First-principles data

Within r2SCAN, Rb3LuF6 (P21/c) is found to have an optical permittivity ε_opt of 2.01, a frequency of the lowest Γ-point optical mode of 32 cm-1 and a highest zone-centre phonon wavenumber with the longitudinal-optical (LO) correction of 476 cm-1.
PdSiS (Pca21) was studied in r2SCAN, where its optical permittivity ε_opt equals 17.42, its frequency of the lowest Γ-point optical mode equals 131 cm-1 and its highest zone-centre phonon wavenumber with the longitudinal-optical (LO) correction equals 476 cm-1.